Pt6B (Fddd) was studied in DFT-r2SCAN, where its bulk modulus equals 248 GPa. Zr2Pd2In (P4_2/mnm) was studied in DFT-r2SCAN, where its bulk modulus equals 139 GPa.